Computed values

monoclinic SiGe$_{5}$ in P2$_{1}$/m, monoclinic by GGA-PBEsol (remark: doubtful: the gap is so narrow that the bands may be inverted) → orientationally averaged effective hole mass (harmonic average) 0.065 m₀
tetragonal K$_{2}$LaNb$_{5}$O$_{15}$ in P4/mbm, tetragonal by GGA-PBEsol → orientationally averaged effective hole mass (harmonic average) 2.180 m₀
trigonal Ca$_{2}$CdO$_{3}$ in P$\bar{3}$m1, trigonal, in the unit cell of Ca$_{2}$MgO$_{3}$ by mBEEF → orientationally averaged effective hole mass (harmonic average) 0.849 m₀
monoclinic C$_{2}$H$_{6}$Zn in P2$_{1}$/c, monoclinic, at 2 GPa by r2SCAN+D3(BJ) (remark: doubtful) → orientationally averaged effective hole mass (harmonic average) 1.816 m₀